Calculated properties

BaLaAl2Ge2 (space group P-3m1, #164)
functional: DFT-PBEsol
mean atomic volume: 25.0 Å^3/atom

Zr2RuPd (space group P4/mmm), (110) surface, 9.1 Å film
functional: DFT-PBEsol
electronic DOS in a window of about ±0.2 eV centered on the Fermi energy: 0.844 states/eV per atom

Rh5AuIn4 (space group P4/mmm, #123), neutral Rh_Au center, 40 atoms per supercell
functional: DFT-r2SCAN
mean outward NN displacement Δr around the defect: -0.054 Å
maximum host-atom displacement: 0.097 Å

K2IrCl2Br4 (space group C2/m), (001) surface, 5.8 Å film
functional: DFT-HSE06
ionization potential (IP): 6.79 eV

Zr6B2CS3 (space group P-1, #2), Se_S center (site 1 of 2), 1 out of 9
functional: HSE12s
electronic DOS in a window of about ±0.4 eV centered on the Fermi energy: 0.269 states/eV per atom

Sc2Cu2Zn3 (space group C2/m, #12), (100) surface, film thickness 12.5 Å
functional: DFT-PBEsol
electronic DOS in a window of about ±0.2 eV centered on the Fermi energy: 0.730 states/eV per atom

In7GaSb8 (space group Pmm2, #25)
functional: DFT-HSE06
theoretical widest gap in the density of states around E_F: 0.218 eV
theoretical ε(lowest unoccupied) − ε(highest occupied): 0.218 eV

TiPt6Sn (space group P4/mmm, #123), neutral Ti_Sn center, 32-atom cell, μ_i = μ_i(pure element)
functional: DFT-PBEsol
defect formation enthalpy ΔH_f: -1.70 eV

Zr8Au (space group I4/mmm, #139), (001) surface, film thickness 6.3 Å
functional: DFT-HSE06
theoretical band gap: 0.00 eV

rhombohedral LaGaO3
functional: DFT-r2SCAN
enthalpy of formation: -2.97 eV per atom

Hf4GeC2Bi (space group P-6m2, #187)
functional: HISS
theoretical band gap: 0.00 eV

CoCuO3 (space group R-3), neutral Co-on-Cu antisite, 40-atom cell
functional: MS-B86bl
electronic DOS in a window of about ±0.4 eV centered on the Fermi energy: 0.269 states/eV per atom
spin polarization around the Fermi energy: -7.47 %
M_tot per cell: 2 Bohr magnetons
highest spin moment of any atom: 0.795 Bohr magnetons

KLi2As (space group R-3m), (11-20) surface, 11.0 Å film
functional: rev-vdW-DF2
EA: 3.47 eV

BaInCrF6 (space group P3m1, #156), neutral In_i center, 54 atoms per supercell
functional: DFT-PBEsol
M_tot per cell: 19 Bohr magnetons
highest spin moment of any atom: 2.963 Bohr magnetons

Sc2PtSn, (110) film, about 9 Å thick (on the ordered crystal's own axes), with Hf for the outermost Sc
functional: DFT-PBEsol
theoretical band gap: 0.00 eV

InMnGaF6 (space group P312, #149), (11-20) surface, film thickness 8.1 Å
functional: DFT-HSE06
surface energy per unit area: 0.32 J/m2

VRu2Ga (space group Fm-3m, #225), neutral Ga_V center, 32 atoms per supercell
functional: SOGGA
electronic DOS in a window of about ±0.4 eV centered on the Fermi energy: 0.422 states/eV per atom

TaNb2MoCo12 (space group I4mm, #107), neutral Mo_Co center (site 3 of 4), 32 atoms per supercell
functional: DFT-r2SCAN
mean outward NN displacement Δr around the defect: 0.054 Å
maximum host-atom displacement: 0.106 Å

Y3Co2 (space group P-3m1, #164), (10-10) surface, film thickness 11.9 Å
functional: PBEsol+DMFT
largest paramagnetic-state d-shell local moment at long times: 0.153 Bohr magnetons
instantaneous d-shell moment (maximum over sites): 1.437 Bohr magnetons
mass enhancement m*/m: 1.192

MnWO4 (space group Cmcm, #63), neutral H_i center, 36 atoms per supercell
functional: DFT-PBEsol
remark: not the ground state
M_tot per cell: 29 Bohr magnetons
highest spin moment of any atom: 4.155 Bohr magnetons

EuCl2 (space group Pnma), (010) surface, 6.6 Å film
functional: DFT-r2SCAN
EA: 2.61 eV

NaLuSe2 (space group R-3m, #166), (11-20) surface, film thickness 10.0 Å
functional: TM
ionization potential (IP): 4.78 eV

A15 Cr3Ir, Zn_Ir center, 1 out of 8
functional: DFT-r2SCAN
substitution energy E_sub: 0.89 eV

Y4SiPTe2 (space group P2/m, #10), neutral V_Y center (next to 2 P, 1 Si and 3 Te), 32-atom cell, μ_i = μ_i(pure element)
functional: DFT (LDA)
remark: doubtful: it includes the strain energy of another functional's geometry
defect formation enthalpy ΔH_f: 4.03 eV

Ta2RuRhGaAl (space group Amm2, #38)
functional: BEEF-vdW
mean atomic volume: 15.5 Å^3/atom

BaCuSi2P3 (space group P2_1/m, #11), Pb_Si center, 1 out of 8
functional: PET-OMAD-S (machine-learned potential)
substitution energy E_sub: 1.72 eV

Ba9In4 (space group P-1, #2)
functional: DFT-HSE06
electronic DOS in a window of about ±0.4 eV centered on the Fermi energy: 1.016 states/eV per atom

Mg4La2PdAu (space group Amm2), Ni substituting for Au, 1 in 4
functional: r2SCAN+rVV10
electronic DOS in a window of about ±0.4 eV centered on the Fermi energy: 0.557 states/eV per atom

Ra2ZrSnO6 (space group Fm-3m, #225), neutral V_Zr center, 40-atom cell, μ_i = μ_i(pure element)
functional: DFT-PBEsol
defect formation enthalpy ΔH_f: 16.27 eV

LiAlSi2O6 (space group C222, #21), Hg_Al center, 1 out of 4
functional: DD-RSH-CAM
theoretical widest gap in the density of states around E_F: 4.594 eV
theoretical ε(lowest unoccupied) − ε(highest occupied): 2.989 eV
M_tot per cell: 1 Bohr magnetons
highest spin moment of any atom: 0.276 Bohr magnetons

Zr2CoZn (space group P4/mmm, #123)
functional: DFT-PBEsol
electronic DOS in a window of about ±0.4 eV centered on the Fermi energy: 0.766 states/eV per atom
highest spin moment of any atom: 0.903 Bohr magnetons

La2RhAl4Ge2 (space group C2/m), neutral La-on-Al antisite, 36-atom cell, from the pure elements
functional: DFT-r2SCAN
defect formation enthalpy ΔH_f: 1.66 eV